DFT results

Calculations on the reaction Zr(NMe3)* + NMe3(g) → Zr(NMe3)2* at the added Zr atom (originally bonded to 6 F) on β-ZrF4(100) with one added ZrF4 unit (simulation cell with a 1.54 nm² cross-section parallel to the surface) with rev-vdW-DF2//r²SCAN+rVV10 (remark: not checked against measurements) yield a reaction energy of the ligand's uptake of -1.00 eV.